Calculated properties

When PbBrCl3 in P2_1/m is calculated with r2SCAN+rVV10, the net magnetic moment μ is 0.0 μ_B/atom. When NaPF6 in R-3 is calculated with r2SCAN+rVV10, the net magnetic moment μ is 0.0 μ_B/atom. When Al5SbAs4 in Imm2 is calculated with r2SCAN+rVV10, the net magnetic moment μ is 0.0 μ_B/atom. When ZnKCs2H5 in I4/mcm is calculated with r2SCAN+rVV10, the net magnetic moment μ is 0.0 μ_B/atom. When ordered Na0.25Li0.75H in Cmmm is calculated with r2SCANh, the net magnetic moment μ is 0.0 μ_B/atom. When GaCa2Si3 in P3m1 is calculated with r²SCAN, the net magnetic moment μ is 0.0 μ_B/atom. When ThY in P4/mmm is calculated with PBEsol, the net magnetic moment μ is 0.0 μ_B/atom. When RuMgGe in I4mm is calculated with r²SCAN, the net magnetic moment μ is 0.0 μ_B/atom. We ran r²SCAN on BaSnP2O8 in C2/m and found that its net magnetic moment μ is 0.0 μ_B/atom. We ran r2SCAN+rVV10 on Pb2Tl2O3 in I2_13 and found that its net magnetic moment μ is 0.0 μ_B/atom. We ran r2SCAN+rVV10 on Nb2O3Br3 in C2 and found that its net magnetic moment μ is 0.0 μ_B/atom. When BiMgSrSb in P4/nmm is calculated with r²SCAN, the net magnetic moment μ is 0.0 μ_B/atom.